Calculated properties

## interstitial hydrogen near the interface between amorphous Al₂O₃ and the underlying amorphous SiO₂, 1.5 Å into the amorphous Al2O3 from interface 1, bonded to 1 O at charge +1, bonded to 2 Al at charge -1
HISS results
remark: one site in one model; its depth differs with its charge; the same calculation in HSE06 missed its lab check
transition level above valence band of amorphous Al2O3 (+1/-1): 4.48 eV